Crystal	Symmetry	Case	Theory	Remark	b(⁹¹Zr) (axial hf coupling, A∥ = a + 2b) [MHz]
monoclinic ZrO2	-	chlorine dopant on an oxygen site next to a fluorine interstitial, charge -1, spin 1/2, on the O site with 3 Zr at a mean 2.09 Å, about C1 symmetry, nucleus: Zr with 7 O at 2.05 to 2.28 Å, 5.63 Å from the atom with the most spin	DD-PBE0 on HSE06 geometries	hardly checked against measurements for such a metal; the orbital term is left out, and may be large; the isotropic part lacks core polarization	0.23
HfZrO4	Pc	Al on Zr's site next to Ti on Hf's site, polar orthorhombic phase, Hf and Zr in alternate (001) planes, charge 0, spin 1/2, about C1 symmetry, nucleus: Zr with 7 O at 2.03 to 2.30 Å, 3.69 Å from the atom with the most spin	HSE06	a lower, rearranged state exists; the isotropic part lacks core polarization	0.13
w-AlN	-	titanium dopant on an aluminum site next to a zirconium dopant on an aluminum site, charge -1, spin 1/2, about Cs symmetry, nucleus: Zr with 5 N at 2.09 to 2.59 Å, part of the defect and with the most spin	HSE06	hardly checked against measurements for such a metal; the ground state is unsure; the orbital term is left out, and may be large; the isotropic part lacks core polarization	5.74
monoclinic HfO2	P21/c	Ti on Hf's site next to Zr on Hf's site, charge -2, spin 1, about C1 symmetry, nucleus: Zr with 7 O at 1.96 to 2.31 Å, part of the defect, 3.91 Å from the atom with the most spin	PBEsol on HSE06 geometries	hardly checked against measurements for such a metal; the isotropic part lacks core polarization	0.84